First-principles data

[r2SCAN meta-GGA] double perovskite Ba2MgUO6: ρ_calc = 7.12 g cm⁻³, energy relative to the most stable decomposition products = -18 meV/atom, cohesion energy = 6.14 eV atom⁻¹